* Co (P6_3/mmc), tensile axis ∥ [10-11], all other σij = 0: GGA-PBEsol σ_true (tension, ε = 8.8%) -2.80 GPa, σ_true (tension, ε = 10%) -7.48 GPa
* W (Im-3m), ordered substitutional alloy with Se occupying 1/16 of the W sites, charge-neutral W15Se cell with Pm-3m symmetry, uniaxial tensile loading along [100], all other stress components relaxed to zero: GGA-PBEsol σ_true (tension, ε = 13.4%) 25.1 GPa, σ_true (tension, ε = 15%) 24.7 GPa, σ_true (tension, ε = 17.5%) 22.1 GPa
* Al1 P1 (F-43m), tensile axis ∥ [100], all other σij = 0: RPBE σ_true (tension, ε = 15%) 15.5 GPa, σ_true (tension, ε = 17.5%) 18.1 GPa, σ_true (tension, ε = 20%) 20.6 GPa, σ_true (tension, ε = 22.5%) 22.9 GPa, σ_true (tension, ε = 25%) 25.0 GPa, σ_true (tension, ε = 27.5%) 26.8 GPa
* Mo (Im-3m), ordered alloy with Rh on 1 of 16 Mo sites, neutral Mo15Rh cell of symmetry Pm-3m, in tension along [100], other stresses relaxed: r²SCAN σ_true (tension, ε = 1%) 3.52 GPa, σ_true (tension, ε = 2.5%) 8.39 GPa, σ_true (tension, ε = 5%) 15.5 GPa, σ_true (tension, ε = 7.5%) 20.7 GPa, σ_true (tension, ε = 10%) 24.3 GPa, σ_true (tension, ε = 11.2%) 25.0 GPa
* Cd1 Te1 (F-43m), uniaxial strain ⊥ (111), zero transverse strain: r²SCAN σ_true (tension, ε = 1.2%) 0.79 GPa, σ_true (tension, ε = 3%) 1.93 GPa, σ_true (tension, ε = 6%) 3.64 GPa, σ_true (tension, ε = 9%) 5.04 GPa, σ_true (tension, ε = 12%) 5.96 GPa, σ_true (tension, ε = 13.5%) 6.08 GPa
* Cu (Fm-3m), ordered substitutional alloy with Ge occupying 1/16 of the Cu sites, neutral Im-3m Cu15Ge cell, [110] uniaxial tensile loading, all other stresses relaxed to zero: RPBE σ_true (tension, ε = 8.8%) 3.92 GPa, σ_true (tension, ε = 10%) 3.52 GPa